{"compound": "K₂PbP₄O₁₂", "space_group": "I4̄, #82", "method": "r2SCAN", "static dielectric constant": 9.6}
{"compound": "AgSn₂TeS₃", "space_group": "R3̄m, #166", "system": "electrons in the conduction band", "method": "r2SCAN+SOC", "remark": "The undoped crystal's own electrons and holes change the coefficient by 10 μV/K or more up to 10¹⁹ per cm³ at 300 K, up to 10²⁰ at 600 K and up to 10²⁰ at 900 K, and the second set's often at heavier doping and lower temperature too. Those values hang on the gap, and on giving electrons and holes the same relaxation time. r2SCAN usually makes a gap too narrow. HSE06 gives these bands a gap of 0.49 eV", "S at carrier concentration 1e+18 cm⁻³ and T = 600 K [μV/K]": -35, "S at carrier concentration 1e+19 cm⁻³ and T = 600 K [μV/K]": -59, "S at carrier concentration 1e+20 cm⁻³ and T = 600 K [μV/K]": -181, "S at carrier concentration 1e+21 cm⁻³ and T = 600 K [μV/K]": -80}
{"compound": "barium hexahydroxocuprate(II)", "space_group": "P2₁/c, #14", "method": "r2SCAN", "r.m.s. amplitude of vibration of barium parallel to the a axis at 298 K [Å]": 0.105, "√⟨u_b²⟩ of Ba at 298 K [Å]": 0.096, "rms vibrational amplitude of barium in the c direction at 298 K [Å]": 0.098, "r.m.s. amplitude of vibration of copper parallel to the a axis at 298 K [Å]": 0.106, "√⟨u_b²⟩ of Cu at 298 K [Å]": 0.099, "rms vibrational amplitude of copper in the c direction at 298 K [Å]": 0.096}
{"compound": "21R-silicon carbide", "space_group": "R3m, #160", "method": "r2SCAN", "maximum phonon wavenumber [1/cm]": 978, "maximum longitudinal phonon frequency at the Gamma point [1/cm]": 978, "average phonon wavenumber [1/cm]": 602, "Debye temperature θD from the average phonon frequency [K]": 1156, "largest gap in the phonon spectrum [1/cm]": 108, "ZPE [meV/atom]": 112.0, "experiment": "SiC (3C, F-43m): zone-centre LO phonon 972 cm⁻¹ (bulk value), Debye temperature 1200 K"}
{"compound": "Zr₄O₅N₂", "space_group": "I4cm, #108", "system": "temp. 300 K", "method": "r2SCAN", "phononic part of the thermal conductivity [W/mK]": 6.7, "κ_lat without phonon-isotope scattering [W/mK]": 6.8, "κph with boundary scattering for 100 nm grains [W/mK]": 4.0, "lattice thermal diffusivity αL [mm²/s]": 2.6, "constant-volume heat capacity [MJ/(m³ K)]": 2.60, "heat-capacity-weighted phonon–phonon linewidth in per cent of frequency": 2.7}
{"compound": "BeGeAsP", "space_group": "Cc, #9", "method": "r2SCAN", "RI for light linearly polarised in the direction θ = 41° (from z), φ = 0° (from x)": 3.180, "n (E ∥ b)": 3.224, "RI for light linearly polarised in the direction θ = 49° (from z), φ = 180° (from x)": 3.252}
{"compound": "In₂AlAs₃", "space_group": "I4̄m2, #119", "method": "r2SCAN+rVV10 and r2SCAN", "remark": "signs depend on the cell's orientation", "piezoelectric matrix element e15 (stress-charge form) [C/m²]": -0.05, "piezoelectric matrix element e31 (stress-charge form) [C/m²]": -0.04}
{"compound": "CaCu2S2", "space_group": "P-3m1", "method": "r2SCAN", "vibrational frequency with the highest IR intensity [1/cm]": 229, "intensity of the strongest IR band [km/mol]": 830, "total IR intensity [km/mol]": 1392, "ωLO,max [1/cm]": 328}